Calculated properties

F-43m ZnTe(110) on P-43m Cu3TaS4(110) | r2SCAN+rVV10 | work of separation per unit area: 0.567 J/m^2 | minimum interfacial distance: 2.34 angstrom | interface dipole: -0.686 eV
Ti3Al/a-Al2O3 stack | r²SCAN (remark: a learned potential made the glass; this method failed a lab check: effective work function on HfO₂) | effective work function of the metal on the dielectric: 3.77 eV
cubic CoSi2(111) on a W(100) [Im-3m] substrate, fit 3 | r2SCAN+rVV10 | work of separation per unit area: 5.14 J/m^2 | minimum interfacial distance: 2.48 angstrom | ΔΦ (CoSi2 relative to W): 0.784 eV
Ti in contact with AlGaAs2(001) | r²SCAN | energy per unit interface area: -0.620 J/m^2
trigonal SnS2(0001)/triclinic CaGe2O5(100) junction | r2SCAN+rVV10 with HSE06 band edges | valence-band offset (SnS2 minus CaGe2O5): 1.16 eV | conduction-band offset (SnS2 minus CaGe2O5): -1.22 eV
cubic AuZn(111) on a rhombohedral Bi2Te3(0001) substrate | r2SCAN+rVV10 (remark: this method failed a lab check: work of separation) | work of separation per unit area: 0.778 J/m^2
tetragonal ZrO2(100) on a cubic InP(110) substrate | r2SCAN+rVV10 | work of separation per unit area: 0.698 J/m^2 | minimum interfacial distance: 2.03 angstrom | interface dipole: -2.03 eV
tetragonal SnO2(100) on a rhombohedral KErS2(10-11) substrate | r2SCAN+rVV10 | work of separation per unit area: 0.678 J/m^2 | minimum interfacial distance: 2.29 angstrom | interface dipole: 2.57 eV
P-3m1 CaO2H2(0001) on Fm-3m MgO(100) | r2SCAN+rVV10 with HSE06 band edges | valence-band offset (CaO2H2 minus MgO): -0.796 eV | conduction-band offset (CaO2H2 minus MgO): -1.35 eV
tetragonal SrO2(001) on a cubic PbTe(100) substrate | r2SCAN+rVV10 | work of separation per unit area: 0.398 J/m^2 | minimum interfacial distance: 2.92 angstrom | interface dipole: -0.375 eV
orthorhombic strontium hafnium oxide (Pnma) | r²SCAN | shear modulus G: 97 GPa | modulus of elasticity: 243 GPa; vs experiment: shear modulus 87.9 GPa (orthorhombic perovskite, ceramic, 298 K, 91% dense, ultrasonic pulse-echo), Young's modulus 194 GPa (perovskite)
rhombohedral SrCN2(01-12) on a tetragonal CuInSe2(110) substrate | r2SCAN+rVV10 | work of separation per unit area: 0.704 J/m^2 | minimum interfacial distance: 2.12 angstrom | interface dipole: -2.28 eV
tetragonal BaSe3(100)/orthorhombic Y3TaO7(110) junction, fit 2 | r2SCAN+rVV10 with HSE06 band edges | valence-band offset (BaSe3 minus Y3TaO7): 1.90 eV | conduction-band offset (BaSe3 minus Y3TaO7): -1.31 eV
cubic ZnRh2O4(100) on a cubic MgO(100) substrate | r2SCAN+rVV10 | work of separation per unit area: 1.46 J/m^2 | minimum interfacial distance: 2.00 angstrom | interface dipole: 0.633 eV
InB3O6 (C2) | r²SCAN | density: 3.37 g/cm3 | energy above the lowest-energy combination of other phases: 43 meV/atom | atomization energy per atom: 6.17 eV per atom
cubic VN(100)/cubic Cs2SnCl6(100) interface | r2SCAN+rVV10 with HSE06 band edges (remark: this method failed a lab check: a barrier's change between two metals on one substrate) | n-type Schottky barrier height: 0.594 eV | p-type Schottky barrier height: 3.33 eV
Al0.5Ga0.5As/Al0.25Ga0.75As0.375P0.625 on GaAs(001) | HSE06 with spin–orbit coupling | conduction-band offset (Al0.25Ga0.75As0.375P0.625 minus Al0.5Ga0.5As): -0.210 eV | valence-band offset (Al0.5Ga0.5As minus Al0.25Ga0.75As0.375P0.625): 0.0299 eV | calculated E_g(Al0.5Ga0.5As): 1.96 eV | calculated E_g(Al0.25Ga0.75As0.375P0.625): 1.78 eV
cubic Li(110) on a TaN(10-10) [P-6m2] substrate | r2SCAN+rVV10 | work of separation per unit area: 2.05 J/m^2 | minimum interfacial distance: 2.17 angstrom | ΔΦ (Li relative to TaN): -2.20 eV
Ge2LaRu2 (I4/mmm) | r²SCAN | average volume per atom: 19 A^3/atom
Fm-3m Li2Se(110) on F-43m GaSb(110) | r2SCAN+rVV10 | work of separation per unit area: 0.846 J/m^2 | minimum interfacial distance: 2.62 angstrom | interface dipole: -1.04 eV
cubic Nb3Al2C(100) on an orthorhombic CdP2(010) substrate | r2SCAN+rVV10 (remark: this method failed a lab check: work of separation) | work of separation per unit area: 2.29 J/m^2
hexagonal BaAgP(10-12) on a cubic GaSb(110) substrate | r2SCAN+rVV10 | work of separation per unit area: 1.08 J/m^2 | minimum interfacial distance: 2.36 angstrom | interface dipole: -1.36 eV
hexagonal V2AlC(0001) on a cubic ZrC(100) substrate | r2SCAN+rVV10 | work of separation per unit area: 3.74 J/m^2 | minimum interfacial distance: 2.08 angstrom | ΔΦ (V2AlC relative to ZrC): 0.722 eV
rhombohedral PtCoO2(11-20) on a hexagonal SrAgP(10-10) substrate, fit 2 | r2SCAN+rVV10 | minimum interfacial distance: 2.17 angstrom | interface dipole: 0.768 eV